DFT results

formula & functional & remark & result \\
\hline
amorphous Al49Zr24Sr21Hf6 oxide & r2SCAN & a learned potential made the glass & static dielectric constant 12.4 \\
a-Ta$_{23.7}$Si$_{2.7}$Al$_{1.8}$Hf$_{1.5}$O$_{70.3}$ & r2SCAN with HSE06's shift & a learned potential made the glass & calculated Tauc gap 4.74 eV; refractive index at 633 nm 2.033 \\
amorphous Si0.64Al0.3Ti0.06O1.662N0.125 & a learned potential & - & density 2.450 g/cm³; number density 71.80 atoms/nm³; mean coordination of the cations 4.097 \\
cobalt-iron-boron metallic glass (50 at.% Co, 38 at.% Fe and 12 at.% B) & r2SCAN & a learned potential made the glass & density 8.082 g/cm³; mean coordination 12.3; mean bond length 2.479 Å; formation energy 0.0370 eV/atom \\
a-ITZO (Zn:In:Sn = 79:13:8) & r2SCAN with HSE06's shift & a learned potential made the glass & refractive index at 633 nm 2.112 \\
a-Al$_{15.1}$Zn$_{15.1}$In$_{12.9}$O$_{57}$ & r2SCAN+rVV10 & a learned potential made the glass & density 5.179 g/cm³; Young's modulus 115 GPa; mean coordination of the cations 4.67; mean bond length 1.981 Å; formation energy -2.25 eV/atom \\
amorphous Nb37W36La20Si7 oxide & r2SCAN with HSE06's shift & a learned potential made the glass & calculated Tauc gap 4.19 eV \\
amorphous Zn50In32Ga18 oxide & r2SCAN & a learned potential made the glass & static dielectric constant 13.8 \\